DFT results

LiCu₃MnSe₄ (lithium copper manganese selenide) [#215] was studied in r2SCAN, where its imaginary part of the dielectric constant due to interband transitions at 3 eV equals 3.6 and its imaginary part of the dielectric constant due to interband transitions at 5 eV equals 3.6. Within r2SCAN, PdPt₂As (palladium platinum arsenide) [#63] is found to have an imaginary part of the dielectric constant due to interband transitions at 0.5 eV of 21, an imaginary part of the dielectric constant due to interband transitions at 0.75 eV of 32, an imaginary part of the dielectric constant due to interband transitions at 1 eV of 34, an imaginary part of the dielectric constant due to interband transitions at 1.25 eV of 32, an imaginary part of the dielectric constant due to interband transitions at 1.5 eV of 28 and an imaginary part of the dielectric constant due to interband transitions at 2 eV of 22. titanium diantimonide [#12] was studied in r2SCAN, where its imaginary part of the dielectric constant due to interband transitions at 3 eV equals 22 and its imaginary part of the dielectric constant due to interband transitions at 5 eV equals 10. Within r2SCAN, Au2PtIn [P4/mmm] is found to have an imaginary part of the dielectric constant due to interband transitions at 3 eV of 13 and an imaginary part of the dielectric constant due to interband transitions at 5 eV of 7.3.